{"formula": "PtNiPb2O6", "sg": "R3, rhombohedral", "case": "neutral vacant Pb site (site 1 of 2), supercell of 40 atoms", "xc": "hybrid DFT (HSE06)", "remark": "not the ground state", "density of states within about 0.4 eV of the Fermi level [states/eV per atom]": 0.174, "spin polarisation near the Fermi level [%]": -13.14, "net spin moment of the cell [μB]": 7.401, "largest spin moment on one atom [μB]": 1.734}
{"formula": "tetragonal manganese mononitride", "xc": "DFT (LDA)", "density of states within about 0.4 eV of the Fermi level [states/eV per atom]": 0.607, "largest spin moment on one atom [μB]": 2.927, "lab value": "MnN (θ, tetragonally distorted rocksalt, I4/mmm): ordered moment = 3.3 μB (for Mn, 298 K, neutron powder diffraction)"}
{"formula": "HfPd12In3", "sg": "P4/mmm, tetragonal", "case": "substitutional Pt impurity at the Pd site (site 2 of 5), substituted fraction x = 1/24", "xc": "hybrid DFT (HSE06)", "density of states within about 0.4 eV of the Fermi level [states/eV per atom]": 0.400}
{"formula": "YInAl2", "sg": "P4/mmm, tetragonal", "xc": "MS-B86bl", "density of states within about 0.4 eV of the Fermi level [states/eV per atom]": 0.362}